DFT results

We ran PBE0-D3(BJ) on r²SCAN+rVV10 geometries on the reaction Si-O + H2O → Si-OH + H-O of one molecule with one Si-O bond in amorphous Zn2SiO4 (at one 1.6 Å bond picked for a low transition state, with the attacked Si bonded to 4 O, and the leaving O to 1 Si and 1 Zn at an angle of 109° to the bond) (remark: barely checked against measurements; a learned potential made the glass; other bonds change too; probably about 0.2 eV too low, to judge by coupled cluster on molecules; the search is unsure in glasses with a metal; the highest of 2 saddles) and found that its TS energy (relative to the isolated molecule and bare glass) is -0.22 eV.

When the reaction [C2H5O]* + Ru(EtCp)2 → EtCp* + [C2H5O]Ru(EtCp) (Ru(EtCp)2 = bis(ethylcyclopentadienyl)ruthenium) at a full inhibitor layer of ethanol (bound by EtOH + OH* → C2H5O* + H2O; 4.7 per nm²) on amorphous Ta2O5 with 4.7 OH per nm² (1.27 nm² cell) is calculated with ωB97M-V//r²SCAN+rVV10 (remark: not checked against measurements; from a constrained structure, not a true saddle; one patch of a glass that a learned potential made; the products lie above the transition state; the slab has a lower form), the ETS − E(separated reactants) is 1.99 eV.

We ran optB88-vdW//r²SCAN+rVV10 on the reaction HfCp(NMe2)3 → Hf(C5H5)(NMe2)2* + NMe2* (HfCp(NMe2)3 = (cyclopentadienyl)tris(dimethylamido)hafnium) at a full inhibitor layer of 1,2,4-triazole (bound by triazole → C2H2N3* + ½ H2; 5.4 per nm²) on bare Cu(111) surface (1.48 nm² cell) (remark: not checked against measurements; a lower path may exist; an unconfirmed saddle; the inhibitors move aside, over an unknown barrier) and found that its ETS − E(separated reactants) is 0.82 eV, its activation energy from the adsorbed state is 2.38 eV and its inhibitor-induced shift in transition-state energy (inhibited minus uninhibited surface, each at its best site) is 1.22 eV.

When the reaction Al-O + H2O → Al-OH + H-O of one molecule with one Al-O bond in MgAl2O4 in the amorphous state (mean over 2 typical bonds) is calculated with PBE0-D3(BJ) on r²SCAN+rVV10 geometries (remark: barely checked against measurements; a learned potential made the glass; probably about 0.2 eV too low, to judge by coupled cluster on molecules; the search is unsure in glasses with a metal; many such bonds gave no path; the molecule may have easier ways to react; at some sites the attacked bond doesn't fully break; at some sites a higher saddle may lie on the way), the TS energy (relative to the isolated molecule and bare glass) is 1.72 eV.

When the reaction SiMe3(NMe2) → SiMe3* + NMe2* (SiMe3(NMe2) = (dimethylamino)trimethylsilane) on hydroxylated monoclinic ZrO2(-111) with 4.5 bridging OH nm⁻² (1.33 nm² cell) is calculated with r²SCAN+rVV10 (remark: this method missed its lab check on barriers; the saddle may be that of another motion), the ETS − E(separated reactants) is 0.15 eV.

We ran rev-vdW-DF2//r²SCAN+rVV10 on the reaction [C2H3O2]* + Ru(tmm)(CO)3 → [C2H3O2]Ru(tmm)(CO)2* + CO (Ru(tmm)(CO)3 = tricarbonyl(trimethylenemethane)ruthenium) at a full inhibitor layer of acetic acid (bound by AcOH + OH* → C2H3O2* + H2O; 5.6 per nm²) on Cu2O(100) with 5.6 bridging OH per 100 Å² (model for the native oxide on copper) (1.43 nm² cell) (remark: not checked against measurements; an unconfirmed saddle) and found that its ETS − E(separated reactants) is 1.58 eV and its activation energy from the adsorbed state is 1.95 eV.

We ran optB88-vdW//r²SCAN+rVV10 on the reaction CoCp2 → C10H9Co* + H* (by C-H scission; CoCp2 = bis(cyclopentadienyl)cobalt) at a full inhibitor layer of bis(dimethylamino)dimethylsilane (bound by SiMe2(NMe2)2 → SiC6H17N2* + ½ H2; 0.7 per nm²) on bare Co(0001) surface (1.47 nm² cell) (remark: not checked against measurements; its electronic state is in doubt) and found that its ETS − E(separated reactants) is -0.95 eV, its activation energy from the adsorbed state is 0.24 eV and its inhibitor-induced shift in transition-state energy (inhibited minus uninhibited surface, each at its best site) is 0.07 eV.

When the reaction HfCp2Me2 → Hf(C5H5)2Me* + Me* (HfCp2Me2 = bis(cyclopentadienyl)dimethylhafnium) at a full inhibitor layer of aniline (bound by aniline → C6H6N* + ½ H2; 2.0 per nm²) on bare W(110) surface (1.48 nm² cell) is calculated with rev-vdW-DF2//r²SCAN+rVV10 (remark: not checked against measurements; from a constrained structure, not a true saddle), the ETS − E(separated reactants) is 0.86 eV, the activation energy from the adsorbed state is 1.69 eV and the inhibitor-induced shift in transition-state energy (inhibited minus uninhibited surface, each at its best site) is 2.74 eV.

When the reaction Hf(NMe2)4 → HfC8H24N4(H)* (in which the surface's O-H bond parts, with what it took from the surface in brackets; Hf(NMe2)4 = tetrakis(dimethylamido)hafnium) at a full inhibitor layer of acetylacetone (enol) (bound by Hacac + OH* → C5H7O2* + H2O; 3.3 per nm²), less one molecule per cell, on a-HfO2 with a surface OH coverage of 6.7 per nm² (1.19 nm² cell) is calculated with optB88-vdW//r²SCAN+rVV10 (remark: not checked against measurements; from a constrained structure, not a true saddle; one patch of a glass that a learned potential made; the top may be a constrained point on the way into the layer), the ETS − E(separated reactants) is -0.55 eV and the inhibitor-induced shift in transition-state energy (inhibited minus uninhibited surface, each at its best site) is 1.72 eV.

We ran r²SCAN+rVV10 on the reaction [C2H3O2]* + Ru(tmm)(CO)3 → [C2H3O2]Ru(tmm)(CO)2* + CO (Ru(tmm)(CO)3 = tricarbonyl(trimethylenemethane)ruthenium) at a full inhibitor layer of acetic acid (bound by AcOH → C2H3O2* + H*; 3.2 per nm²), less one molecule per cell, on bare C54-phase TiSi2(001) (1.57 nm² cell) (remark: not checked against measurements; an unconfirmed saddle; the slab has a lower form) and found that its ETS − E(separated reactants) is 0.43 eV and its activation energy from the adsorbed state is 1.15 eV.

We ran optB88-vdW//r²SCAN+rVV10 on the reaction [C4H9S]* + ZrCl4 → Cl* + [C4H9S]ZrCl3* at a full inhibitor layer of butanethiol (bound by BuSH → C4H9S* + ½ H2; 5.6 per nm²), less one molecule per cell, on pristine TiN(100) (1.78 nm² cell) (remark: not checked against measurements; from a constrained structure, not a true saddle; the reference layer relaxed to a lower form) and found that its ETS − E(separated reactants) is 0.62 eV.

We ran r²SCAN+rVV10 on the etch step (*O)SiF3 + HF(g) + HF(g) → *OH + HF(g) + SiF4(g) (HF breaking the last Si-O back bond, with a second HF as the proton's relay; once the site has reacted with 2 HF) on α-cristobalite SiO2(101) with a surface F concentration of 4.9 × 10¹⁴ atoms/cm² (1.63 nm² cell) (remark: this method missed its lab check on barriers) and found that its relative TS energy (separated reactants = 0) is 0.19 eV and its ΔE‡_rev (adsorbed products → TS) is 1.03 eV.

When the reaction N-H* + Ru(tmm)(CO)3 → N-Ru(CO)3(tmm·H)* (Ru(tmm)(CO)3 = tricarbonyl(trimethylenemethane)ruthenium) at a full inhibitor layer of butanal (bound by butanal → C4H8O*; 0.9 per nm²) on a-Si3N4 with 4.3 NH2/nm² and 4.3 NH/nm² (1.16 nm² cell) is calculated with ωB97M-V//r²SCAN+rVV10 (remark: not checked against measurements; from a constrained structure, not a true saddle; its edge-sharing tetrahedra may be unusually reactive; one patch of a glass that a learned potential made; the slab has a lower form; the true top may be higher), the ETS − E(separated reactants) is 0.32 eV, the activation energy from the adsorbed state is 1.15 eV and the inhibitor-induced shift in transition-state energy (inhibited minus uninhibited surface, each at its best site) is -0.23 eV.

When the reaction Ru(chd)(CO)3 → Ru(chd)(CO)2* + CO* (Ru(chd)(CO)3 = tricarbonyl(1,3-cyclohexadiene)ruthenium) at a full inhibitor layer of 3-hexyne (bound by hexyne → C6H9* + ½ H2; 3.2 per nm²), less one molecule per cell, on bare Ru(0001) (1.57 nm² cell) is calculated with rev-vdW-DF2//r²SCAN+rVV10 (remark: not checked against measurements; other bonds change too; the inhibitors move aside, over an unknown barrier; the top may be a constrained point on the way into the layer), the ETS − E(separated reactants) is 0.23 eV and the inhibitor-induced shift in transition-state energy (inhibited minus uninhibited surface, each at its best site) is 3.67 eV.

We ran r²SCAN+rVV10 on the reaction Si-Si + HF → Si-F + H-Si of one molecule with one Si-Si bond in x = 1.5 composition of a-SiOₓ modeled by Si44O66 (at one 2.42 Å bond picked for a low transition state, with the attacked Si bonded to 2 O and 2 Si, and the leaving Si to 2 O and 2 Si at angles of 101°, 105° and 125° to the bond) (remark: barely checked against measurements; the glass is a bond-switching model; other bonds change too; probably about 0.2 eV too low, to judge by coupled cluster on molecules) and found that its TS energy (relative to the isolated molecule and bare glass) is 0.57 eV and its reaction barrier measured from the molecule's most stable state beside the bond is 0.99 eV.

We ran optB88-vdW//r²SCAN+rVV10 on the reaction [C4H7O2]* + MoCl5 → Cl* + [C4H7O2]MoCl4* at a full inhibitor layer of butanoic acid (bound by nPrCOOH + OH* → C4H7O2* + H2O; 4.5 per nm²) on a-Al2O3 with a surface OH coverage of 7.2 per nm² (1.11 nm² cell) (remark: not checked against measurements; from a constrained structure, not a true saddle; one patch of a glass that a learned potential made; the constraint may raise the top; the slab has a lower form) and found that its ETS − E(separated reactants) is 0.04 eV and its activation energy from the adsorbed state is 0.80 eV.